the reaction N2H4* → 2 NH2* on Hf/N-terminated HfN(100) | optB88-vdW//rev-vdW-DF2 (remark: not checked against measurements; the program warned about an electronic state) | reaction energy (each species adsorbed separately) -2.89 eV
bixbyite In2O3 [Ia-3], Ni on In's site, charge 0, spin 1/2, on the In site with 6 O at a mean 2.18 Å, about Ci symmetry, nucleus: O with 1 Ni at 1.96 Å and 3 In at 2.20 to 2.27 Å, 1.96 Å from the atom with the most spin, mean of 2 alike | r2SCAN on HSE06 geometries (remark: in a test radical the isotropic part was over 25% off the all-electron value) | isotropic ¹⁷O hyperfine coupling a -8.41 MHz | axial ¹⁷O hyperfine coupling b (A∥ = a + 2b) 3.93 MHz
reaction in water of the HF2⁻ anion with the silicon nitride model compound Si(NH2)2F-NHSiH3 to break the Si–N bond, no further explicit waters, etchant at 1 mol/L, associative path | PBE0-D3(BJ)/SMD//B3LYP-D4 (remark: this method missed its lab check; with so few waters the separated reactants lie too high, so the etchant seems too reactive) | Gibbs energy of the reactant complex relative to the separated reactants (25 °C) 12.4 kJ/mol | Gibbs energy of the first transition state relative to the separated reactants (Si-F forms, 25 °C) 38.8 kJ/mol | Gibbs energy of the first intermediate relative to the separated reactants (adduct, 25 °C) 12.6 kJ/mol | Gibbs energy of the second transition state relative to the separated reactants (H transfer, 25 °C) 47.0 kJ/mol | Gibbs energy of the second intermediate relative to the separated reactants (adduct, 25 °C) 21.4 kJ/mol | Gibbs energy of the third transition state relative to the separated reactants (Si-N breaks, 25 °C) 37.7 kJ/mol
HfSiO4/Si(001), O atom (bonded to 2 Si at 1.60 Å with an angle of 161°; 6.9 Å into the amorphous HfSiO4 from the interface) in a stack | PBEsol ΔSCF on HSE06 geometries (remark: atoms' shifts narrowly missed their lab check; one small model of the interface) | core-level O 1s binding-energy shift (relative to the mean line inside the amorphous HfSiO4) 0.86 eV | initial-state part of the O 1s shift (relative to the mean line inside the amorphous HfSiO4) 0.14 eV | final-state (screening) part of the O 1s shift (relative to the mean line inside the amorphous HfSiO4) 0.72 eV
the fcc Cu(111) / 2 atomic planes of hcp Ti(0001) / fcc Cu(111) junction, listed from the bottom up, matched at 4:3:4 surface cells, strained by up to 0.4%, each crystal's close-packed rows turned from the last one's by 30° then 30°, the two leads twinned | r2SCAN (remark: an idealized interface; a lower structure may exist) | interlayer spacing (between the lower Cu and the Ti) 2.27 Å | shortest Cu-Ti distance (between the lower Cu and the Ti) 2.49 Å
a-In–Ga–Zn–O with cation ratio In:Ga:Zn = 1:3:2, O atom (bonded to 4 Zn; 2.38 Å from the defect) at an O vacancy holding two H (charge 0; as two H on metals; the missing O was bonded to 1 In, 1 Ga and 2 Zn; nearest metals Zn at 1.7 Å, Ga at 1.9 Å, Zn at 2.3 Å, In at 2.4 Å and Zn at 3.5 Å) | r2SCAN (remark: not checked against measurements; a learned potential made the glass; with the core hole its sign may differ) | initial-state O 1s binding-energy shift (relative to its element's mean in the defect-free film) -0.26 eV | initial-state O 1s binding-energy shift (relative to the same atom without the defect) 0.40 eV
amorphous Al2O3 surface with an OH density of 7.2 nm⁻², reaction O-H* + MoO2Cl2 → O-MoO2Cl* + HCl at a full inhibitor layer of (dimethylamino)trimethylsilane (bound by SiMe3(NMe2) + H* → SiC3H9* + C2H7N; 2.7 per nm²), simulation cell cross-section 1.11 nm² | HSE06-D3(BJ)//r2SCAN+rVV10 (remark: not checked against measurements; one patch of a glass that a learned potential made; the slab has a lower form) | transition-state energy (relative to the separated reactants) 0.17 eV | activation barrier (from the adsorbed state) 1.02 eV | reaction energy (from the separated reactants to the adsorbed products) 0.08 eV | reaction energy (from the separated reactants to the separated products) -0.04 eV
(100) slab in vacuum with 6 cation layers cleaved from bulk rock-salt MgO (space group Fm-3m), clean slab | one-shot HSE06 on r2SCAN+rVV10 orbitals and geometries (remark: not checked against measurements; the k-mesh can miss a band edge) | ionisation energy (mean of both faces) 6.25 eV | electron affinity (mean of both faces) 1.17 eV | theoretical band gap (counting any surface states) 5.08 eV
Pt [Fm-3m], intrinsic stacking fault on (111), under 2% tensile biaxial strain in the plane | PBEsol on r2SCAN geometries (remark: not checked against measurements) | fault energy 384 mJ/m²
clean (110) facet of W, reaction MoOCl4 → MoOCl3* + Cl* at a full inhibitor layer of aniline (bound by aniline → C6H6N* + ½ H2; 2.0 per nm²), simulation cell cross-section 1.48 nm² | r2SCAN+rVV10 | reacting Mo-Cl distance at the transition state 2.90 Å | reacting Mo-W distance at the transition state 2.70 Å | reacting Cl-W distance at the transition state 2.52 Å
second transition state in the aqueous cleavage of the Si-H bond of Si(AsH2)(SiH3)(OH)-H (a cluster model of silicon with arsenic) by HF, 3 further explicit waters, etchant at 1 mol/L, associative path; at this point: Si-H breaks and H transfer | ωB97M-V/SMD//B3LYP-D4 | Si-H Wiberg bond order (bond to the leaving group) 0.36 | intrinsic atomic orbital charge on the central Si 1.10 e | intrinsic atomic orbital charge on the leaving H -0.28 e
gaseous MoMeF⁻, sextet, anion of: fluoro(methyl)molybdenum | ωB97X-D3(BJ) (remark: a ground state's spin is unsure) | Hirshfeld charge on the Mo atom 0.01 e | Hirshfeld charge on the methyl ligand -0.51 e | Hirshfeld charge on the F atom -0.50 e | Hirshfeld spin population on the Mo atom 4.72 | Hirshfeld spin population on the methyl ligand 0.17 | Hirshfeld spin population on the F atom 0.10
SiBrCl2 adsorbed on the Si-terminated TaSi2(10-12) surface | rev-vdW-DF2 (remark: some starts fell apart, so it may be short-lived) | shortest bond from adsorbate Si to surface Ta 2.58 Å | shortest bond from adsorbate Br to surface Ta 2.96 Å | Cl-Si bond length within the adsorbate 2.10 Å | Si-Br bond length within the adsorbate 2.45 Å
α-cristobalite SiO2(101) surface with a single-silanol density of 4.9 nm⁻², reaction O-H* + Ni(acac)2 → O-Ni(acac)* + Hacac (first ligand exchange), periodic surface cell, 1.63 nm² | ωB97M-V//r2SCAN+rVV10 (remark: r2SCAN+rVV10 missed its lab check on barriers; a spin crossing wasn't calculated; its electronic state is in doubt) | activation barrier (from the adsorbed state) 0.95 eV | transition-state energy (relative to the separated reactants) -0.47 eV | reverse barrier (from the adsorbed products) 0.25 eV
wurtzite AlN with La on 25% of the cation sites, with the dopants filling adjacent basal planes in turn, stress-free, Al36La12N48 cell | r2SCAN (remark: the cell is held, and may deform if free) | static permittivity perpendicular to c (at fixed strain) 14.36 | static permittivity along c (at fixed strain) 13.92
gas-phase reaction MoHCp(CO)3 → MoH(CO)3 + Cp | a collision-limit estimate on ωB97M-V//PBE0-D3(BJ) with Lindemann falloff (remark: not checked against measurements) | log10 of an upper bound on the rate constant in s⁻¹ (300 °C, in 100 Pa of N2) -24.3
reaction (MeCp)* + O* → cyclo[C(CH2)CHCHCHCH]* + OH* on Rh(111) | optB88-vdW//rev-vdW-DF2 (remark: not checked against measurements) | reaction energy (each species adsorbed separately) -0.09 eV
gas-phase reaction Mo(CH2CHCH2)4 → Mo(CH2CHCH2)2 + CH2CHCH2CH2CHCH2 | transition-state theory on ωB97M(2)//PBE0-D3(BJ) with Lindemann falloff (remark: the same calculation in ωB97M-V missed its lab check on main-group rates; the saddle lies below the separated products; far from the other functionals; a ground state's spin is unsure; the products need a change of spin) | log10 of the rate constant in s⁻¹ (300 °C, in 100 Pa of N2) -1.6
Th substituting for Ir at the Σ5 (210)[001] symmetric tilt grain boundary in fcc Ir, one Th atom per 0.17 nm² of boundary, pulled along its normal at 0 K with the lateral lattice held, 30-site bicrystal 3.9 Å across at its narrowest with boundaries 13 Å apart, strain counted from the clean bicrystal's length, tension positive | r2SCAN | normal stress (at 0% strain) -30.2 GPa | normal stress (at 3% strain) -12.8 GPa | normal stress (at 6% strain) 0.9 GPa | normal stress (at 9% strain) 11.3 GPa | normal stress (at 12% strain) 18.6 GPa | normal stress (at 15% strain) 23.0 GPa
monoclinic HfO2 [P21/c], Sn on Hf's site next to a vacancy of O, charge 0, on the O site with 3 Hf at 2.04 to 2.14 Å, atom: Hf with 6 O at 2.02 to 2.16 Å, 2.2 Å from the defect | r2SCAN | Bader charge of Hf (ground state) 2.58 e | change in the Bader charge of Hf (from the perfect crystal) -0.07 e
single Cu adatom at a B-type step on Cu(111) with 50% Mn in the edge row, at every other site | transition-state theory on r2SCAN+rVV10 with PBEsol's prefactor (remark: this method missed its lab check on barriers; the added element's arrangement is assumed; only a scale, as the barrier is under 3 kT) | rate per path of hopping on the terrace (100 °C) 1.6e+11 s⁻¹ | rate per path of hopping on the terrace (250 °C) 3.2e+11 s⁻¹ | rate per path of hopping on the terrace (400 °C) 4.8e+11 s⁻¹
low-density non-crystalline InGaZnO4 (mass density 5.53 g/cm³), O atom (bonded to 3 In and 1 Zn; 3.66 Å from the defect) at interstitial H (charge -1; as a hydroxyl; nearest metals Ga at 2.4 Å, In at 2.6 Å, In at 2.8 Å, Ga at 2.8 Å and In at 2.8 Å) | r2SCAN (remark: not checked against measurements; a learned potential made the glass; the structure isn't a minimum in HSE06; metals trap two of the electrons, and in HSE06 such forms are almost never as stable as charge +1; includes a lasting rearrangement of the glass; without the cell's charged background, about 0.2 eV higher per unit of positive charge; with the core hole its sign may differ) | initial-state O 1s binding-energy shift (relative to its element's mean in the defect-free film) 0.01 eV | initial-state O 1s binding-energy shift (relative to the same atom without the defect) 0.01 eV
neutral Kr atom interacting with a neutral Pb atom in vacuum, energies in the center-of-mass system, collision at zero impact parameter, lowest state found | scalar-relativistic ωB97M-V (remark: not checked against measurements) | distance of closest approach (at 300 eV) 0.977 Å | distance of closest approach (at 1000 eV) 0.723 Å | distance of closest approach (at 3000 eV) 0.524 Å
pristine (100) surface of TiN, tricarbonyl(trimethylenemethane)ruthenium adsorbed on a full inhibitor layer of butanethiol (bound by BuSH → C4H9S* + ½ H2; 5.6 per nm²), less one molecule per cell,, simulation cell cross-section 1.78 nm² | rev-vdW-DF2//r2SCAN+rVV10 (remark: not checked against measurements; the reference layer relaxed to a lower form) | molecular adsorption energy (negative if bound) -0.38 eV
gas-phase dissociation CH3CF2 → CH2=CF2 + H, parent molecule: 1,1-difluoroethyl radical | B2GP-PLYP-D3(BJ)//ωB97X-D3(BJ) (remark: not checked against measurements) | bond dissociation energy at 0 K 1.69 eV
a-In–Ga–Zn–O with cation ratio In:Ga:Zn = 1:1:4, 48 Zn atoms, quenched, defect-free, sample ID 1 | LAK on r2SCAN geometries (remark: such values missed their lab check; a learned potential made the glass) | mean size of the quadrupole coupling C_Q of ⁶⁷Zn (over all) 19.3 MHz | mean size of the quadrupole coupling C_Q of ⁶⁷Zn (over the 38 bonded to 4 O) 19.1 MHz | mean size of the quadrupole coupling C_Q of ⁶⁷Zn (over the 9 bonded to 5 O) 16.7 MHz
gas-phase dissociative ionization e⁻ + Te(SiMe3)F → Te(SiMe3)⁺ + F + 2 e⁻ | ωB97M-V//ωB97X-D3(BJ) (remark: not checked against measurements) | thermochemical threshold energy at 0 K 11.33 eV
a-InZnO (In:Zn = 1:1), O atom (neighbours Zn at 1.93 Å (which has 4 O), In at 2.06 Å (3 O), In at 2.17 Å (5 O); 3.54 Å from the defect) at an O vacancy (charge +1; the missing O was bonded to 3 In; nearest metals In at 1.9 Å, In at 2.1 Å, In at 2.7 Å, Zn at 3.0 Å and Zn at 3.3 Å) | r2SCAN (remark: a learned potential made the glass; this form is never the stable one in HSE06) | net s spin on the atom (in its PAW sphere) 0.003 electrons | net p spin on the atom (in its PAW sphere) 0.070 electrons
the aqueous cleavage of the Si-N bond of Si(NH2)3-NHSi(NH2)3 (a cluster model of silicon nitride) by water (helped by H3PO4), 3 further explicit waters, etchant at 1 mol/L, associative path | LC-ωPBE-D3(BJ)/SMD//B3LYP-D4 (remark: this method missed its lab check) | Gibbs energy of the reactant complex relative to the separated reactants (25 °C) -46.8 kJ/mol | Gibbs energy of the first transition state relative to the separated reactants (Si-O forms, 25 °C) -15.2 kJ/mol | Gibbs energy of the first intermediate relative to the separated reactants (adduct, 25 °C) -37.2 kJ/mol | Gibbs energy of the second intermediate relative to the separated reactants (adduct, 25 °C) -45.4 kJ/mol | Gibbs energy of the third transition state relative to the separated reactants (H transfer, 25 °C) -41.3 kJ/mol | Gibbs energy of the third intermediate relative to the separated reactants (adduct, 25 °C) -67.8 kJ/mol
reaction Mo((CH3)3CN)2(N(CH3)2)2* → Mo((CH3)3CN)2(N(CH3)2)* + N(CH3)2* on Mo(110) precovered with 9.1 NH per nm², cell cross-section 1.75 nm^2 | rev-vdW-DF2 (remark: this method missed its lab check on clean surfaces' barriers; the layer rearranges into a higher form than its reference, and a lower one may exist; it binds differently on the clean surface) | energy of the transition state less that on the clean surface, both relative to the gas 3.74 eV
a-In–Ga–Zn–O with cation ratio In:Ga:Zn = 3:1:2, O atom (bonded to 2 In and 1 Ga; 2.73 Å from the defect) at interstitial H (charge -1; as H on metal; nearest metals Zn at 1.7 Å, Zn at 1.7 Å, In at 3.0 Å, In at 3.2 Å and Ga at 3.3 Å) | r2SCAN (remark: such values missed their lab check; a learned potential made the glass; the structure isn't a minimum in HSE06; usually not the lowest form at this charge; includes a lasting rearrangement of the glass) | quadrupole coupling C_Q of ¹⁷O 5.33 MHz | field-gradient asymmetry η 0.16
LiSr2Ge3 [Pnnm], at the r2SCAN equilibrium geometry, lattice constants ordered c < a < b | r2SCAN + Boltzmann transport with a constant mean free path (remark: this method missed its lab check; so anisotropic that a polycrystal's value can lie far from the mean; numerically unsure, as it hardly conducts in one direction) | apparent carrier density from the size of the mean Hall coefficient at 295 K 0.390 ×10²² cm⁻³